Calculated properties

DFT-r2SCAN gives hexagonal close-packed Ru(10-11) coated with a thin melt-quenched Al2O3 film (overlayer of 52 atoms/nm², averaged over 2 samples, substrate cut with a first interlayer spacing of 0.34 Å, surface cell area 105 Å²) (remark: a learned potential made the layer) a mean length of the Ru–Al bonds joining the added atoms to the substrate of 2.77 Å and a mean length of the Ru–O bonds joining the added atoms to the substrate of 2.21 Å.